At the r²SCAN level, PbSi7 (space group Cmm2) shows a volume of 23.4 Å3/atom.
According to GAM, LaOSn (space group P4/nmm, #129) has a volume of 24.3 Å3/atom.